Ga3AlN4 (space group Cm) was studied in GFN1-xTB (tight binding), where its average volume per atom equals 12.8 Å3/atom.

rhombohedral HfSSe (space group #160) was studied in LDA (remark: doubtful: the gap is so narrow that the bands may be inverted), where its orientationally averaged effective hole mass (harmonic average) equals 0.293 m_e.